HSE predicts that a (1 1 0) slab of FeBiO4 (I41md) (t_film = 4.8 Å) has a net magnetization of 0.5 μB per atom.

r²SCAN gives a (11-20) slab of ZrNiGe (P63mc) (t_film = 8.1 Å) an average DOS within approximately ±0.2 eV of the Fermi level of 0.506 states/eV per atom.

HISS+SOC gives the (10-10) surface of Rh2In2Sn (P-3m1) (3.8 Å film) a WF of 4.2 eV.

rev-vdW-DF2 gives Mn substituting for Ti in TiAl2 (P63/mmc) (1 in 12) an average DOS within approximately ±0.4 eV of the Fermi level of 0.505 states/eV per atom, a spin polarisation in the vicinity of the Fermi level of 0.40 %, a total spin magnetic moment of the cell of 2.214 μ_B and a highest spin moment of any atom of 3.039 μ_B.

r²SCAN gives Si substituting for Ge in Ca2Cu3Ge (P63/mmc) (1 in 6) an energy of substitution of 0.1 eV.

optB88-vdW gives W_Nb⁰ (site 2 of 2) in TiNb2WAl12 (Cmm2) (relative to the pure elements, supercell of 48 atoms) (remark: doubtful: it includes the strain energy of another functional's geometry) a formation energy of 1.1 eV.

GGA-PBEsol gives Sb substituting for Se in a sheet of BiSeBr (1 in 12) a total spin magnetic moment of the cell of 1 μ_B and a highest spin moment of any atom of 0.223 μ_B.

MS0 predicts that a (1 0 0) slab of FrCuO (Cmcm) (t_film = 15.2 Å) has a conduction band minimum below the vacuum level of 1.4 eV.

SevenNet-0 (machine-learned potential) gives a (1 0 0) slab of Ca2ZnNAs (P21/m) (t_film = 19.0 Å) a surface energy per unit area of 0.6 J/m2.

WC predicts that Rh4Bi3PS4 (R3) has an electron band mass of 0.62 m_e.

HSE predicts that a (100) film of AgNiO2 (about 10 Å thick (on the ordered crystal's own axes), with S for the outermost O) has a highest spin moment of any atom of 0.949 μ_B.

DFT-LDA gives a (110) slab of ScPt2In (about 7 Å thick, with cadmium in place of the outermost indium) a computed energy gap of 0.0 eV.

DFT-LDA gives TiOsRuSi (F-43m) a computed energy gap of 0.0 eV.

SevenNet-l3i5 (machine-learned potential) predicts that In2TeMoO8 (Cmmm) has a volume per atom of 13 Å³/atom.

r²SCAN gives Ge5Sn2C (Cmm2) a lattice constant a of 8.001 angstrom, a b of 7.905 angstrom, a c of 5.671 angstrom, a ρ of 5.673 g cm⁻³, a mean nearest-neighbor separation of 2.298 angstrom and an average nearest-neighbor distance for tin atoms of 2.288 angstrom.

TM gives a neutral Se vacancy (next to 3 W) in W3MoSe6Te2 (Imm2) (24-atom cell, from the pure elements) (remark: doubtful: it includes the strain energy of another functional's geometry) a formation energy of 3.4 eV.

r²SCAN+rVV10 gives CoNiAs (F-43m) an average DOS within approximately ±0.4 eV of the Fermi level of 0.691 states/eV per atom.

BEEF-vdW gives ZrCo2Ni4 (I4/mmm) (remark: doubtful: it includes the strain energy of another functional's geometry) a ΔEf of -0.2 eV per atom.

GGA-PBEsol gives Be2Cu4SnGeS8 (C2) (remark: doubtful: it relaxed to a cell whose proportions differ from the given one's by over 8%) a reciprocal of the direction-averaged inverse hole effective mass of 0.447 m_e, a median energy of optical transitions of 4.220 eV and a mixing energy relative to BeCu2GeS4 and BeCu2SnS4 in the I-4 structure of 4.119 meV/atom.

vdW-DF gives a (10-11) slab of Mg2LaAs2 (thickness: approx. 10 Å, indexing: ordered cell, substitution: P for outermost As) a WF of 4.0 eV.

r²SCAN predicts that a (0 1 0) slab of MnP-type VS (t_film = 4.7 Å) has a mean nearest-neighbor separation of 2.257 angstrom, an extent of the slab's atomic coordinates along the surface normal of 3.630 angstrom and a min. internuclear distance of 2.199 angstrom.

r²SCAN predicts that Ni_Si in V5MnSi2 (P-4m2) (1/8 substitution) has an average DOS within approximately ±0.4 eV of the Fermi level of 0.869 states/eV per atom.

HSE gives FeIrGa (P-62m) a computed energy gap of 0.0 eV.

DFT-LDA predicts that a (1 1 0) slab of Li2ZnSi (F-43m) (t_film = 8.5 Å) (remark: doubtful: it includes the strain energy of another functional's geometry) has a surface energy per unit area of 0.9 J/m2.